Simulation summary

Crystal	Space group	System	Theory	Work function [eV]
Y2PtAl	P4/mmm	(110) surface, 5.0 Å film	r2SCAN+D3(BJ)+SOC	3.49
Ca3Al2Ge4	C2/m	(110) surface, 11.5 Å film	HSE06	3.39
CrAl2	-	(001) film, about 12 Å thick, with Mg for the outermost Al	PBEsol	3.99
MoSiV	-	(10-10) film, about 12 Å thick, orientation given in the ordered crystal's axes, with niobium in place of the outermost vanadium	PBEsol	4.64